First-principles data

With rev-vdW-DF2, we obtain for the reaction H2* → 2 H* on Ir(211) precovered with 2.2 (MeCp) per nm² (1.82 nm² cell) (remark: the barrier may be too high, as the path starts above the reactants' lowest state; the saddle is mainly another motion than the bond's breaking) a H-H distance in the transition state (breaking bond) of 0.78 Å, a magnitude of the transition state's imaginary frequency (rigid slab) of 381 cm-1, a net Bader charge on the adsorbate in the transition state of 0.00 e and a zero-point correction to the forward barrier of 0.00 eV. With HSE06 on r²SCAN geometries, we obtain for a Ga atom (bonded to 5 O; 3.96 Å from the defect) at an O vacancy (charge +2; the missing O was bonded to 4 Zn; nearest metals Zn at 2.2 Å, Zn at 2.6 Å, Zn at 2.8 Å, Ga at 3.1 Å and Zn at 3.3 Å) in amorphous ternary oxide containing gallium and zinc in a mole ratio of 1 to 2 (remark: such values missed their lab check; a learned potential made the glass; includes a lasting rearrangement of the glass) a quadrupole coupling C_Q of ⁷¹Ga of -12.5 MHz. Calculations on B bound to the P vacancy in MoP (P-6m2, #187) (B next to 6 Mo, including the vacancy's formation, B taken from α-rhombohedral B, removed P referred to the pure element) with r²SCAN+rVV10 on rescaled r²SCAN geometries (remark: not checked against measurements) yield a solution energy (without zero-point energy) of 1.27 eV. With r²SCAN-D4/SMD//B3LYP-D4 with no outer waters and a literature proton hydration energy, we obtain for the formation of the [Mn(SO4)(OH)(H2O)4]⁻ anion by H⁺ release from aqueous [Mn(SO4)(H2O)5] (ligand, in any protonation state: sulfate) (remark: the same calculation in ωB97M-V/SMD missed its lab check; the method's mean absolute error on like measurements is 4.0 log units) a pKa at 25 °C of 13.1.